compound  space group  case  method  result
rhombohedral SnGe<sub>3</sub>O<sub>6</sub>  No. 146  -  HSE06  calculated band gap 3.7 eV
tetragonal NiSn<sub>3</sub>As<sub>4</sub>  No. 121  (112) face, NM calculation  r2SCAN+rVV10  surface energy 0.7 J/m²
tetragonal Nb<sub>4</sub>O  No. 139  (301) face  r2SCAN  surface energy 2.1 J/m²
Y4GaThS4  I4/m  (100) surface  PBEsol  surface energy 1.0 J/m²
NaNi2Al2Ge2SbO12  R3  -  r2SCAN+U  formation energy -2.1 eV per atom
cubic MnO<sub>2</sub>  No. 227  (100) face, on: cation  r2SCAN+U  adsorption energy of NH3 on a metal or metalloid ion -1.28 eV
Hf5Si3N  P63/mcm  (11-22) surface  r2SCAN  work function 3.8 eV
monoclinic TlCuSc<sub>2</sub>SeS<sub>3</sub>  No. 10  (001) face  r2SCAN+rVV10  surface energy 0.3 J/m²